Calculations on Sc on the Al site paired with an Al vacancy in 2H-AlN (charge 0, spin 3/2, about Cs symmetry, nucleus: Al with 4 N at 1.86 to 1.89 Å, 3.8 Å from the atom with the most spin, mean of 2 alike) with r²SCAN on HSE06 geometries (remark: the isotropic part lacks core polarization) yield an isotropic ²⁷Al hyperfine coupling a of -8.02 MHz and an axial ²⁷Al hyperfine coupling b (A∥ = a + 2b) of 0.37 MHz.